At the r2SCAN level, RhVB₃ in Cmcm shows a compression modulus of 302 GPa. According to r²SCAN+rVV10, Zn2AsBr in I-42d has a compression modulus of 45 GPa. According to r2SCAN, Ni₂WC₈N₈ in I4/mcm has a compression modulus of 37 GPa. According to r2SCAN, TiKO₂ in R-3m has a compression modulus of 113 GPa.